Computed values

## amorphous In-Ga-Zn oxide (In:Ga:Zn = 2:1:3), O atom (neighbours Zn at 1.94 Å (which has 4 O), Zn at 2.03 Å (4 O), In at 2.10 Å (6 O), Zn at 2.13 Å (4 O)), defect-free, quenched sample 2
HSE06 ΔSCF on r2SCAN geometries results
remark: not checked against measurements; a learned potential made the glass
ΔEB(O 1s) with respect to the pristine-film O average: 0.03 eV

## amorphous ZrO₂ film with TiN(001) top and bottom electrodes and 5.2 × 10¹⁴ cm⁻² of extra oxygen, O atom (bonded to 4 Zr at 2.06 to 2.53 Å; 4.1 Å into the amorphous ZrO2 from the electrode's outer plane) in a stack
LAK ΔSCF on r2SCAN geometries results
remark: atoms' shifts narrowly missed their lab check; one small model of the interface; the shift's zero is unsure by a few tenths of an eV
ΔEB(O 1s) relative to the a-ZrO₂ average taken 3–5.5 Å from the metal electrode: 0.20 eV

## InGaZnO₄ (amorphous, low density, 5.53 g/cm³), O atom (neighbours Ga at 1.83 Å (which has 4 O), Zn at 2.02 Å (4 O), In at 2.11 Å (5 O); 2.98 Å from the defect) at interstitial H (charge -1; as H on metal; nearest metals Ga at 1.5 Å, Ga at 2.5 Å, Zn at 2.8 Å, Ga at 3.3 Å and Ga at 3.4 Å)
LAK ΔSCF on r2SCAN geometries results
remark: not checked against measurements; a learned potential made the glass; usually not the lowest form at this charge; includes a lasting rearrangement of the glass; without the cell's charged background, about 0.2 eV higher per unit of positive charge
ΔEB(O 1s) with respect to the pristine-film O average: -0.03 eV

## amorphous 1:2:1 indium-gallium-zinc oxide, O atom (neighbours Ga at 1.81 Å (which has 4 O), Zn at 1.95 Å (4 O), In at 2.28 Å (4 O); 3.19 Å from the defect) at an O vacancy (charge 0; the missing O was bonded to 1 In and 2 Ga; nearest metals Ga at 1.4 Å, In at 1.7 Å, Ga at 2.9 Å, Zn at 3.3 Å and Ga at 3.4 Å)
r2SCAN ΔSCF results
remark: not checked against measurements; a learned potential made the glass
ΔEB(O 1s) with respect to the pristine-film O average: -0.86 eV

## α-quartz GeO2 (P3121), vacancy of O, charge 0, atom: O with 2 Ge at 1.75 to 1.77 Å, 2.9 Å from the defect
PBEsol ΔSCF on r2SCAN geometries results
remark: such values missed their lab check
EB(O 1s) − EB(O 1s, perfect crystal): -0.33 eV

## baddeleyite (zirconium oxide), beryllium atom occupying a zirconium lattice site (BeZr), charge -2, atom: O with 3 Zr at 2.06 to 2.15 Å, 2.4 Å from the defect
PBEsol ΔSCF on r2SCAN geometries results
remark: such values missed their lab check
O 1s binding energy shift with respect to the corresponding site in the pristine bulk: -0.96 eV
O 1s XPS chemical shift vs. the mean of all oxygen sites in the defect-free crystal: -0.74 eV

## amorphous Ga₂O₃ (a-Ga₂O₃), hydroxyl's O at interstitial H (charge +1)
r2SCAN ΔSCF results
remark: a learned potential made the glass; without the cell's charged background, about 0.2 eV higher per unit of positive charge; some sites include a lasting rearrangement of the glass
mean O 1s core-level binding-energy shift over 16 sites (relative to the O mean in the defect-free film): 1.37 eV
O 1s core-level binding energy shift relative to the O average in the defect-free film (minimum over 16 sites): 0.75 eV
O 1s BE shift vs. the defect-free film's O mean (highest of 16 sites): 1.91 eV

## amorphous 4:1:1 indium-gallium-zinc oxide, O atom (of a hydroxyl; neighbours Zn at 2.04 Å (which has 4 O), In at 2.15 Å (6 O), In at 2.18 Å (6 O); H at 1.023 Å; 1.02 Å from the defect) at interstitial H (charge -1; as a hydroxyl; nearest metals In at 2.4 Å, Zn at 2.6 Å, In at 2.8 Å, In at 2.8 Å and In at 3.1 Å)
r2SCAN ΔSCF results
remark: a learned potential made the glass; metals trap two of the electrons, and in HSE06 such forms are almost never as stable as charge +1; includes a lasting rearrangement of the glass; without the cell's charged background, about 0.2 eV higher per unit of positive charge
ΔEB(O 1s) with respect to the pristine-film O average: 0.59 eV

## amorphous In-Zn oxide (In:Zn = 2:1), O atom (neighbours In at 2.05 Å (which has 4 O), In at 2.16 Å (6 O), In at 2.38 Å (6 O), In at 2.41 Å (6 O); 1.82 Å from the defect) at an O vacancy (charge +2; the missing O was bonded to 3 In; nearest metals In at 2.2 Å, In at 2.4 Å, In at 2.6 Å, In at 3.2 Å and Zn at 3.3 Å)
HSE06 ΔSCF on r2SCAN geometries results
remark: not checked against measurements; a learned potential made the glass; without the cell's charged background, about 0.2 eV higher per unit of positive charge
ΔEB(O 1s) with respect to the pristine-film O average: 0.50 eV

## α-quartz SiO2 (P3221), Hf on Si's site next to interstitial O, charge 0, atom: O with 1 O at 1.54 Å, 1 Si at 1.69 Å and 1 Hf at 2.14 Å, bonded to the defect's own O
PBEsol ΔSCF on r2SCAN geometries results
remark: such values missed their lab check; less sure, as charge may have moved towards the hole
EB(O 1s) − EB(O 1s, perfect crystal): 1.39 eV

## amorphous oxide of In and Zn in the atomic ratio 1:1, O atom (neighbours In at 2.10 Å (which has 6 O), In at 2.18 Å (5 O), In at 2.20 Å (6 O), In at 2.22 Å (6 O)), non-defective cell, melt-quench realization 1
LAK ΔSCF on r2SCAN geometries results
remark: not checked against measurements; a learned potential made the glass
ΔEB(O 1s) with respect to the pristine-film O average: -0.07 eV

## amorphous 1:1:4 indium-gallium-zinc oxide, O atom (neighbours Ga at 1.82 Å (which has 4 O), Zn at 1.92 Å (4 O), In at 2.19 Å (6 O)), non-defective cell, melt-quench realization 2
HSE06 ΔSCF on r2SCAN geometries results
remark: not checked against measurements; a learned potential made the glass
ΔEB(O 1s) with respect to the pristine-film O average: -0.01 eV

## amorphous 5:1:6 indium-gallium-zinc oxide, O atom (neighbours Zn at 1.94 Å (which has 5 O), In at 2.04 Å (6 O), In at 2.18 Å (4 O); 3.98 Å from the defect) at an O vacancy (charge 0; the missing O was bonded to 2 In, 1 Ga and 1 Zn; nearest metals Ga at 1.6 Å, In at 1.8 Å, Zn at 2.3 Å, In at 2.7 Å and In at 3.5 Å)
HSE06 ΔSCF on r2SCAN geometries results
remark: not checked against measurements; a learned potential made the glass
ΔEB(O 1s) with respect to the pristine-film O average: -0.35 eV

## amorphous In₂O₃ (a-In₂O₃), O atom (neighbours In at 2.06 Å (which has 6 O), In at 2.07 Å (5 O), In at 2.23 Å (6 O)), non-defective cell, melt-quench realization 4
LAK ΔSCF on r2SCAN geometries results
remark: not checked against measurements; a learned potential made the glass
ΔEB(O 1s) with respect to the pristine-film O average: -0.24 eV

## amorphous 2:1:2 indium-gallium-zinc oxide, O atom (neighbours Ga at 1.81 Å (which has 4 O), Ga at 1.85 Å (4 O), Zn at 1.95 Å (4 O)), non-defective cell, melt-quench realization 1
LAK ΔSCF on r2SCAN geometries results
remark: not checked against measurements; a learned potential made the glass
ΔEB(O 1s) with respect to the pristine-film O average: 0.39 eV

## Al-doped HfO2/SiO2 on Si(001), O atom (bonded to 1 Si at 1.61 Å and 1 Al at 1.70 Å with an angle of 147°; 0.8 Å into the amorphous SiO2 from the SiO2/HfO2 interface nearest the channel's upper face) in a stack
PBEsol ΔSCF on HSE06 geometries results
remark: atoms' shifts narrowly missed their lab check; one small model of the interface
O 1s binding energy shift with respect to the average peak position within the amorphous SiO₂ on the upper surface of the channel: -0.49 eV
initial-state O 1s CLS vs. the mean line inside a-SiO₂ on the upper channel face: -0.30 eV
core-hole relaxation part of the O 1s chemical shift with respect to the interior average of the amorphous SiO₂ on the channel's upper surface: -0.19 eV